| formula | case | theory | remark | lowest removal energy found among the sites, with any ligands supplied by the surface [eV] |
|---|---|---|---|---|
| initially bare Si(100), with buckled dimers (p(2×2)), after adsorbing 1.7 Cl per nm² | removal of one surface atom as SiCl(g), 1.18 nm² cell | RPBE//r²SCAN+rVV10 | not checked against measurements; an upper bound | 5.15 |